{"compound": "a-SiO2 surface, F surface density 4.1 nm⁻²", "system": "ligand transfer F* + SOCl2 → Cl* + SOFCl, which hands Cl to a top Si atom (originally bonded to 3 O and 1 F), surface unit cell of 1.45 nm²", "method": "transition-state theory on HSE06-D3(BJ)//r2SCAN+rVV10", "remark": "r2SCAN+rVV10 missed its lab check on barriers; one patch of a glass that a learned potential made; the surface is metastable, as it has a lower form", "base-10 logarithm of the forward rate per unoccupied site in s⁻¹, from the gas at 1 Torr, 150 °C": -23.4, "base-10 logarithm of the forward rate per unoccupied site in s⁻¹, from the gas at 1 Torr, 250 °C": -18.7, "base-10 logarithm of the forward rate per unoccupied site in s⁻¹, from the gas at 1 Torr, 350 °C": -15.5, "log10 of the surface reaction rate constant in s⁻¹ at 150 °C, from the adsorbed state": -18.0, "log10 of the surface reaction rate constant in s⁻¹ at 250 °C, from the adsorbed state": -12.3, "log10 of the surface reaction rate constant in s⁻¹ at 350 °C, from the adsorbed state": -8.4}
{"compound": "gaseous NbCl4(OiPr)", "system": "name: tetrachloro(isopropoxo)niobium", "method": "ωB97M-V without VV10//ωB97X-D3(BJ)", "net dipole moment [D]": 4.84}
{"compound": "amorphous indium zinc oxide with an atomic In:Zn ratio of 2:1", "system": "In atom (bonded to 5 O; to 6 O without the defect; 2.57 Å from the defect) at an O vacancy holding two H (charge +2; as one H on metal and a hydroxyl; the missing O was bonded to 3 In and 1 Zn; nearest metals In at 2.1 Å, In at 2.1 Å, In at 2.6 Å, Zn at 2.9 Å and In at 3.2 Å)", "method": "r2SCAN", "remark": "such values missed their lab check, which had only other elements; a learned potential made the glass", "indium-115 quadrupolar coupling C_Q [MHz]": 291, "asymmetry parameter η of the electric field gradient tensor": 0.65}
{"compound": "Al2O3(1-102) (α phase, clean surface)", "system": "surface Al atom (bonded to 5 O, and to F of the adsorbate; level with the adsorbate-free surface's top heavy atom) beside reacted HF (split into F (on Al) and H (on O)), adsorbed at a surface density of 0.82 × 10¹⁴ per cm²", "method": "r2SCAN ΔSCF on r2SCAN+rVV10 geometries", "remark": "its lab check passed, but had no case like this; other products may be lower", "ΔEB(Al 2p3/2) relative to the substrate line [eV]": 0.03, "Al 2p3/2 CLS in the initial-state approximation, relative to the substrate peak [eV]": -0.38, "core-hole screening contribution to the Al 2p3/2 BE shift relative to the substrate signal [eV]": 0.41}
{"compound": "cuprite Cu2O", "system": "Rh_Cu, μi = μi(pure element) for every species", "method": "HSE06", "remark": "a hybrid suits this metal reservoir poorly; not checked against measurements", "energy of defect formation with the Fermi level at the gap centre [eV]": 1.22, "preferred defect charge q with the electron chemical potential at mid-gap [e]": 0.00, "defect formation energy of the +1 charge state for EF at the valence band edge [eV]": 0.80, "defect formation energy of the 0 charge state for EF at the valence band edge [eV]": 1.22, "defect formation energy of the -1 charge state for EF at the valence band edge [eV]": 2.74}
{"compound": "the reaction Zr(CH3)2Cp2* → Zr(cyclo[CCHCHCHCH])(CH3)2(Cp)* + H* on Al-terminated D023-ZrAl3(110)", "method": "rev-vdW-DF2", "C–H distance in the transition state, breaking bond [Å]": 1.42, "transition-state imaginary-mode wavenumber with immobile slab atoms, sign dropped [cm^-1]": 961, "net atomic Bader charges summed over the adsorbate in the transition state [e]": -1.19, "change in forward activation energy on including zero-point energy [eV]": -0.19}
{"compound": "bare Ni(111)", "system": "reacted EtSH (split into C2H5S (on Ni) and H (on Ni)), coverage 1.20 per nm²", "method": "r2SCAN on r2SCAN+rVV10 geometries", "remark": "other products may be lower", "work function after adsorption [eV]": 3.95}
{"compound": "rutile SnO2", "space_group": "P42/mnm", "system": "Al on Sn's site next to Nb on Sn's site, charge +1, spin 1/2, about Cs symmetry, nucleus: Sn with 6 O at 2.03 to 2.25 Å, 2.25 Å from the atom with the most spin", "method": "PBEsol on HSE06 geometries", "N↑ − N↓ in the atom's Voronoi cell [electrons]": -0.006}
{"compound": "amorphous indium gallium oxide with an atomic In:Ga ratio of 1:1", "system": "O atom (bonded to 4 In; 3.15 Å from the defect) at an O vacancy (charge 0; the missing O was bonded to 2 In and 1 Ga; nearest metals Ga at 1.6 Å, In at 2.0 Å, In at 2.3 Å, In at 3.6 Å and In at 3.7 Å)", "method": "HSE06 on r2SCAN geometries", "remark": "such values missed their lab check; a learned potential made the glass", "¹⁷O C_Q [MHz]": -1.76}
{"compound": "rock-salt AlN co-doped with 4.17 at.% In and 4.17 at.% Y (cation basis)", "system": "σ = 0, single SQS configuration, Al44In2Y2N48", "method": "r2SCAN+rVV10", "CN_eff(Al)": 5.9, "average bond length of Al [Å]": 2.037, "CN_eff(Y)": 6.0, "average bond length of Y [Å]": 2.224, "CN_eff(In)": 6.0, "average bond length of In [Å]": 2.184}
{"compound": "Hf2Si2O5N2 with an amorphous structure", "system": "one triplet O2 molecule, most favorable site in one cell, center to nearest glass atom 2.35 Å before insertion, shortest contact after insertion 2.07 Å for O–Hf", "method": "r2SCAN on r2SCAN+rVV10 geometries", "remark": "not checked against measurements; a learned potential made the glass; the search can miss sites where the gas takes an electron or reacts; the gas is partly an ion, which semilocal DFT favours; some of the gas's spin passes to the glass", "ΔE_sol (free gas → dissolved state, negative if exothermic) [eV]": 0.33}
{"compound": "gas-phase dissociation InCl3(OMe2) → InCl2(OMe2) + Cl", "method": "CCSD(T)//ωB97X-D3(BJ)", "remark": "not checked against measurements", "bond dissociation energy (BDE) at 0 K [eV]": 3.99}
{"compound": "Pd(100) slab with a single H-for-Pd substitution at 1.9 Å depth", "system": "vacancy formation included, H at the side of the vacancy", "method": "r2SCAN+rVV10 on rescaled rev-vdW-DF2 geometries", "remark": "the same calculation in rev-vdW-DF2 missed its lab check on pure metals", "E_sub(H_Pd), references ½ H2 gas and solid Pd [eV]": 0.50, "solute segregation energy (zero at the corresponding site 3.9 Å deep, negative where this site is more stable) [eV]": -0.38}
{"compound": "V_O near the a-ZrO2/a-SiO2 interface", "system": "4.1 Å deep in the a-SiO2 layer measured from interface 2, bonded to 2 Si", "method": "HISS", "remark": "one site in one model; shallow levels aren't counted", "lowest-formation-energy charge state with the Fermi level at the valence band edge of amorphous ZrO2 [e]": 2, "stable defect charge for the Fermi level at the bottom of the conduction band of amorphous ZrO2 [e]": 0.00}
{"compound": "In-Ga-Zn oxide (amorphous, 3:2:1 metal atomic ratio)", "system": "O atom (bonded to 1 In and 2 Zn; 3.22 Å from the defect) at interstitial H (charge -1; as H on metal; nearest metals Ga at 1.7 Å, Zn at 1.7 Å, Ga at 2.4 Å, In at 2.9 Å and In at 2.9 Å)", "method": "HSE06 on r2SCAN geometries", "remark": "such values missed their lab check; a learned potential made the glass; usually not the lowest form at this charge", "¹⁷O C_Q [MHz]": 5.69}
{"compound": "single Sr atom on freestanding 1T-HfS2 monolayer with one S vacancy in the top S layer", "system": "as adsorbed, incident from above", "method": "r2SCAN+rVV10", "remark": "the spin state depends on the k-mesh", "Hirshfeld moment on Sr [Bohr magnetons]": 0.01, "net spin magnetization [Bohr magnetons]": 2}
{"compound": "amorphous Ta2O5", "system": "one triplet O2 molecule, at one cell's lowest site, centred 2.45 Å from the nearest atom of the undisturbed glass, closest contact O to O 2.60 Å", "method": "r2SCAN on r2SCAN+rVV10 geometries", "remark": "not checked against measurements; a learned potential made the glass; the search can miss sites where the gas takes an electron or reacts", "ΔE_sol (free gas → dissolved state, negative if exothermic) [eV]": 0.32}
{"compound": "bare Mo(110)", "system": "C atom (bonded to H, 2 C and Ni) of intact adsorbed NiCp2, coverage 0.89 per nm²", "method": "PBEsol ΔSCF on r2SCAN+rVV10 geometries", "remark": "not checked against measurements; partly dissociated, with a bond stretched by over 18%; at best metastable, as a reacted form is lower", "C 1s BE shift from C with 4 bonded H neighbors in CH4 vapor (WF of the adsorbate-free surface added) [eV]": -1.86}
{"compound": "GaN(10-10) passivated with one NH2 group on every outermost Ga and one H atom on every outermost N", "system": "band of the Ga-N stretch of NH2 bonded to Ga (one mode per cell) at the reacting site after the step N-H* + SiMe3(NMe2) → N-SiMe3* + HNMe2, 1.0 nm² supercell", "method": "PBEsol", "remark": "another conformer than in r2SCAN+rVV10; the product may have lower forms", "bond length averaged over the stretching bonds [Å]": 1.890}
{"compound": "amorphous InGaZnO4 of low density (5.53 g/cm³)", "system": "hydroxyl's O at interstitial H (charge +1)", "method": "r2SCAN ΔSCF", "remark": "a learned potential made the glass; without the cell's charged background, about 0.2 eV higher per unit of positive charge; some sites aren't minima in HSE06; some sites include a lasting rearrangement of the glass", "avg. ΔBE(O 1s) (37 sites, vs. mean O BE of the defect-free film) [eV]": 1.54, "lowest O 1s core-level shift among 37 sites, relative to the mean O 1s binding energy of the defect-free film [eV]": 0.62, "XPS binding-energy shift of O 1s from the oxygen average in the defect-free film (highest value among 37 sites) [eV]": 2.58, "mean O 1s binding-energy shift of the 7 sites coordinated by 1 Ga and 2 Zn, referenced to the mean for O in the defect-free film [eV]": 1.90, "O 1s XPS binding-energy shift from the element's average in the defect-free film (mean over the 6 sites 2-fold coordinated by In) [eV]": 1.27}
{"compound": "vapor-phase ligand metathesis of Ta(CH3O)2(CH3)3 with Al(CH3)3 giving Ta(CH3O)(CH3)4 and Al(CH3O)(CH3)2", "method": "ωB97M-V//ωB97X-D3(BJ)", "remark": "not checked against measurements; the saddle lies below the separated products", "activation enthalpy ΔH‡ at 298 K for the singlet pathway from isolated reactants [kJ/mol]": 5.9}
{"compound": "added nitrogen atom in amorphous Ru50Ta50", "system": "in one cell, at the highest saddle of the easiest endless path, with nearby atoms Ta 2.01, Ru 2.02, Ta 2.03, Ta 2.31 Å away, without zero-point energy", "method": "r2SCAN", "remark": "not checked against measurements; a most stable site has a host atom moved to another place, and a lower one may have been missed; for H in metallic glasses such barriers are mostly above the measured ones; a learned potential made the glass", "diffusivity activation energy (Ea) [eV]": 1.94}
{"compound": "solid Pt(C10H5F7NO)2 (C10H5F7NO has SMILES [O-]C(=Cc1ccccn1)C(F)(F)C(F)(F)C(F)(F)F)", "system": "molecular crystal, space group P21/c, Z = 2 in the primitive cell, hypothetical structure based on the Pd analogue", "method": "rev-vdW-DF2", "lowest optic mode frequency at the Brillouin-zone centre [cm^-1]": 17}
{"compound": "Al1 N1", "system": "nearest-neighbor S_N–Mg_Al pair, charge +1, spin 1/2, about Cs symmetry, nucleus: Al with 4 N at 1.87 to 1.90 Å, 1.9 Å from the atom with the most spin, mean of 2 alike", "method": "r2SCAN on HSE06 geometries", "remark": "the isotropic part lacks core polarization", "²⁷Al Fermi contact coupling A_iso [MHz]": -24.7, "²⁷Al anisotropic hyperfine constant b (A∥ = a + 2b) [MHz]": 0.49}
{"compound": "B1 N1", "space_group": "F-43m", "system": "N_B, charge -1, spin 1/2, about Cs symmetry, nucleus: B with 4 N at 1.54 to 1.56 Å, 4.23 Å from the atom with the most spin, mean of 2 alike", "method": "HSE06", "remark": "in a test radical the isotropic part was over 25% off the all-electron value", "principal ¹¹B hyperfine coupling constant of smallest magnitude [MHz]": 1.88, "intermediate-magnitude principal value of the ¹¹B hyperfine tensor [MHz]": 2.52, "largest-magnitude principal value of A(¹¹B) [MHz]": 5.09, "core contribution to A_iso(¹¹B) [MHz]": -0.13}
{"compound": "Ge(110), with one H on each top Ge atom", "system": "etch step F2(g) → 2 F (together on the site's own Ge), with the surface's Ge-Ge and Ge-Ge parted, and Ge-Ge formed (the first reaction of F2 near the Ge-H end group's bond of (*Ge)(*GeH)2GeH), 1.36 nm² cell", "method": "r2SCAN+rVV10", "remark": "this method missed its lab check on barriers; another bond may react more easily; no saddle was found", "ΔE‡ relative to the initial state of the path [eV]": 0.00}
{"compound": "HfO2:Gd (Pca2₁, 6.25% cation-site substitution, 1.56% of O sites vacant for charge balance)", "system": "(111) layer under equibiaxial strain of -2%, one Hf30Gd2O63 special quasi-random cell, domain-wall-free polarization reversal through the tetragonal phase", "method": "r2SCAN+rVV10", "mean anion–cation relative displacement [Å]": 0.556, "effective charge of an anion over its travel [e]": -1.95}
{"compound": "Hf0.5Zr0.5O2, tetragonal, S.G. P42/nmc, cation sites 6.25% Ba and 12.5% Nb", "system": "σ = 0, single SQS configuration, Hf13Zr13Nb4Ba2O64", "method": "r2SCAN+rVV10", "remark": "the tetragonal cell is distorted, and is tetragonal only on average", "mass per unit volume [g cm⁻³]": 7.708}
{"compound": "short-circuited ZrN(111)/HfO2(001)/ZrN(111) capacitor with a polar Pca2_1 film and Zr-terminated electrodes", "system": "8-cation-layer film, NaCl-type ZrN coherently strained to it, single domain, atomically abrupt interfaces, cubic fluorite as the polarization reference", "method": "RPBE on r2SCAN+rVV10 geometries", "remark": "not checked against measurements; the electrode is strained by up to 6.9%", "out-of-plane E-field in the film (negative if depolarizing) [MV/cm]": -2.4}
{"compound": "chlorine-passivated Si0.5Ge0.5(100)-2×1 surface with a single Cl bonded to every dimer atom", "system": "etch step (*Si)SiCl3 + *Ge-Cl → *Si-*Ge + SiCl4(g), where the two that stay were already bonded before the step (SiCl4 leaving, with a neighbour's Cl; once the site has reacted with 2 Cl2), Si–Cl = 2.05/2.05/2.06 Å and Si–Si = 2.46 Å at the reacting Si before scission of its 2.46 Å bond, 1.22 nm² supercell", "method": "HSE06-D3(BJ)//r2SCAN+rVV10", "remark": "r2SCAN+rVV10 missed its lab check on barriers; includes the strain of a crowded layer; may include the relief of strain in an etched pit; one random arrangement of the alloy", "E(TS) − E(adsorbed products) [eV]": 1.33}
{"compound": "As1 Ga1", "system": "nearest-neighbor V_Ga–Si_Ga pair, net charge 0, spin quantum number 1, approx. C1 local symmetry", "method": "HSE06", "remark": "the ground state is unsure", "total spin-up minus spin-down population of the As atoms [electrons]": 1.74, "total spin-up minus spin-down population of the Ga atoms [electrons]": 0.25, "total spin-up minus spin-down population of the Si atoms [electrons]": 0.01}
{"compound": "monoclinic ZrO2(010) between TiN(001) electrodes with 5.5 more O per nm²", "system": "O atom (bonded to 2 Zr at 1.99 to 2.18 Å and 1 La at 2.19 Å; bonded to the added La; 2.6 Å into the monoclinic ZrO2(010) from the electrode's outer plane) at La on Ti's site (0.6 Å outside the electrode's outer plane) in a stack", "method": "LAK ΔSCF on r2SCAN geometries", "remark": "atoms' shifts narrowly missed their lab check; one small model of the interface; the oxide's binding energies are probably too high", "O 1s BE (vs. EF, calibrated to one measured line) [eV]": 529.80}